compound; theory; smallest bond length between Al of the adsorbate and Mo of the surface [Å]; smallest bond length between O of the adsorbate and Mo of the surface [Å]; Al–O bond length in the adsorbate [Å]
adsorbed AlO on Mo(111); rev-vdW-DF2; 2.68; 2.08; 1.83